{"formula": "amorphous phase of InGaZnO₄ (3 K/ps quench)", "case": "Zn atom (neighbours O at 1.90, 1.93 and 1.96 Å; H at 1.73 Å; nearest metal In at 3.04 Å; 1.73 Å from the defect) at interstitial H (charge -1; as H on metal; nearest metals Zn at 1.7 Å, In at 1.8 Å, In at 2.8 Å, Ga at 3.3 Å and Zn at 3.5 Å)", "xc": "LAK ΔSCF on r2SCAN geometries", "remark": "not checked against measurements; a learned potential made the glass; usually not the lowest form at this charge; without the cell's charged background, about 0.2 eV higher per unit of positive charge", "Zn 2p chemical shift in binding energy, referenced to the average of all Zn sites in the defect-free film [eV]": -0.15}